We ran r2SCAN+rVV10 on Ba2SbS3 (space group Immm, orthorhombic) and found that its quadrupole coupling size (Sb) is 368 MHz and its highest NQR line (Sb) is 108 MHz.
We ran r²SCAN on Ta2ZrHfSi2 (space group I4mm, tetragonal) and found that its quadrupole coupling size (Zr) is 31.0 MHz, its highest NQR line (Zr) is 9.29 MHz, its field gradient Vzz (Ta) is -6.17 ×10²¹ V/m², its field gradient's asymmetry (Ta) is 0.76, its quadrupole coupling size (Ta) is 473 MHz and its highest NQR line (Ta) is 95.1 MHz.
When BaCu(SO4)2 (space group P-1) is calculated with r2SCAN+U, the quadrupole coupling size (Cu) is 127 MHz, the highest NQR line (Cu) is 63.8 MHz, the field gradient Vzz (S) is -1.23 ×10²¹ V/m², the field gradient's asymmetry (S) is 0.60, the quadrupole coupling size (S) is 2.07 MHz and the highest NQR line (S) is 1.09 MHz.
When C10H9ClN2O (space group P-1, triclinic) is calculated with r2SCAN+rVV10, the quadrupole coupling size (Cl) is 68.0 MHz and the highest NQR line (Cl) is 34.0 MHz.
When CsCr3Se3 (space group P63/m) is calculated with r²SCAN, the quadrupole coupling size (Cr) is 9.83 MHz, the highest NQR line (Cr) is 5.50 MHz, the field gradient Vzz (Se) is -6.20 ×10²¹ V/m² and the field gradient's asymmetry (Se) is 0.36.
When Mg2LaSi2 (space group I4/mmm, tetragonal) is calculated with r²SCAN, the quadrupole coupling size (Mg) is 2.10 MHz, the highest NQR line (Mg) is 0.631 MHz, the field gradient Vzz (Si) is 3.50 ×10²¹ V/m² and the field gradient's asymmetry (Si) is 0.00.
We ran r2SCAN+rVV10 on C17H16INO2 (space group P21, monoclinic) and found that its quadrupole coupling size (I) is 1774 MHz and its highest NQR line (I) is 532 MHz.
When CrAl6Ca4O16 (space group I-4, tetragonal) is calculated with r²SCAN, the quadrupole coupling size (Cr) is 2.46 MHz and the highest NQR line (Cr) is 1.23 MHz.
We ran r²SCAN on YCaNaH6 (space group P-6, hexagonal) and found that its quadrupole coupling size (Ca) is 0.076 MHz, its highest NQR line (Ca) is 0.016 MHz, its field gradient Vzz (Y) is -6.26 ×10²¹ V/m² and its field gradient's asymmetry (Y) is 0.00.
We ran r²SCAN on TaCuAu (space group P-6m2) and found that its quadrupole coupling size (Cu) is 21.7 MHz and its highest NQR line (Cu) is 10.8 MHz.
We ran r²SCAN on Ga2Ca4N (space group I41/amd, tetragonal) and found that its quadrupole coupling size (N) is 0.118 MHz and its highest NQR line (N) is 0.089 MHz.
When MnNiCuSe3 (space group P21/m, monoclinic) is calculated with r2SCAN+rVV10, the quadrupole coupling size (Ni) is 7.11 MHz, the highest NQR line (Ni) is 3.76 MHz, the field gradient Vzz (Mn) is -2.21 ×10²¹ V/m², the field gradient's asymmetry (Mn) is 0.33, the quadrupole coupling size (Mn) is 17.7 MHz and the highest NQR line (Mn) is 5.19 MHz.
When Rb3K2AuBi2 (space group R-3m) is calculated with r2SCAN+rVV10, the quadrupole coupling size (Bi) is 340 MHz and the highest NQR line (Bi) is 56.6 MHz.
When ScCuP2 (space group P4/nmm) is calculated with r²SCAN, the quadrupole coupling size (Cu) is 7.11 MHz and the highest NQR line (Cu) is 3.55 MHz.
We ran r²SCAN on SrBa2BN3 (space group P4/mmm, tetragonal) and found that its quadrupole coupling size (Sr) is 72.4 MHz, its highest NQR line (Sr) is 12.1 MHz, its field gradient Vzz (B) is -3.34 ×10²¹ V/m², its field gradient's asymmetry (B) is 0.00, its quadrupole coupling size (B) is 3.28 MHz and its highest NQR line (B) is 1.64 MHz.
When ZnAs (space group Pbca, orthorhombic) is calculated with r²SCAN, the quadrupole coupling size (As) is 122 MHz and the highest NQR line (As) is 61.9 MHz.
We ran r2SCAN+rVV10 on Cs2SbH (space group Pnma, orthorhombic) and found that its quadrupole coupling size (Sb) is 626 MHz, its highest NQR line (Sb) is 188 MHz, its field gradient Vzz (H) is 1.05 ×10²¹ V/m², its field gradient's asymmetry (H) is 0.01, its quadrupole coupling size (H) is 0.072 MHz and its highest NQR line (H) is 0.054 MHz.
When SrLa2Te4 (space group I-42d) is calculated with r2SCAN+rVV10, the quadrupole coupling size (La) is 25.4 MHz, the highest NQR line (La) is 5.33 MHz, the field gradient Vzz (Te) is -4.50 ×10²¹ V/m² and the field gradient's asymmetry (Te) is 0.68.
We ran r²SCAN on LaRuZn3 (space group P21/m) and found that its quadrupole coupling size (Ru) is 111 MHz and its highest NQR line (Ru) is 31.8 MHz.
When SrRhBN (space group P4/nmm) is calculated with r²SCAN, the quadrupole coupling size (B) is 2.21 MHz, the highest NQR line (B) is 1.10 MHz, the field gradient Vzz (N) is -1.92 ×10²¹ V/m², the field gradient's asymmetry (N) is 0.00, the quadrupole coupling size (N) is 0.951 MHz and the highest NQR line (N) is 0.714 MHz.
We ran r²SCAN on Al2Ru2Mg (space group P4/mbm, tetragonal) and found that its quadrupole coupling size (Ru) is 77.0 MHz, its highest NQR line (Ru) is 23.1 MHz, its field gradient Vzz (Al) is -0.58 ×10²¹ V/m², its field gradient's asymmetry (Al) is 0.48, its quadrupole coupling size (Al) is 2.04 MHz and its highest NQR line (Al) is 0.587 MHz.
We ran r2SCAN+rVV10 on N2H8InF5 (space group C2/c, monoclinic) and found that its quadrupole coupling size (In) is 145 MHz and its highest NQR line (In) is 24.1 MHz.
When C20H12ClFO2S (space group P-1, triclinic) is calculated with r2SCAN+rVV10, the quadrupole coupling size (Cl) is 68.9 MHz, the highest NQR line (Cl) is 34.5 MHz, the field gradient Vzz (F) is 27.1 ×10²¹ V/m² and the field gradient's asymmetry (F) is 0.20.
We ran r²SCAN on Na2Cu2SnS4 (space group C2/m) and found that its quadrupole coupling size (Cu) is 11.3 MHz, its highest NQR line (Cu) is 5.71 MHz, its field gradient Vzz (Sn) is -2.79 ×10²¹ V/m² and its field gradient's asymmetry (Sn) is 0.38.